First-principles data

Au2BiSn in P-6m2, no. 187 by PBEsol -> heat of formation -0.12 eV/atom
CdMgS2 in R3m, no. 160 by PBEsol -> VRH shear modulus G 17.61 GPa, Young's modulus (Voigt–Reuss–Hill average) 48.06 GPa, single-crystal elastic constant C11 89.54 GPa, single-crystal elastic constant C12 47.90 GPa, single-crystal elastic constant C13 41.34 GPa
zinc-blende AlP in F-43m by PBEsol+D3(BJ) -> calculated min. direct gap 3.321 eV [measured: smallest direct gap 3.55 eV (300 K)]
Na3VSe4 in I-43m, no. 217 by LDA (remark: doubtful: it includes the strain energy of another functional's geometry) -> heat of formation -0.86 eV/atom